When Si: the Si(001) surface with 1 Al, 2 O and 1 H added, structure f398f0 is calculated with PBEsol, the energy referenced to the starting point is -1.45 eV.